MnPd2Pb (space group Fm-3m, no. 225) | optPBE-vdW | magnetic moment 1.10 Bohr magnetons per atom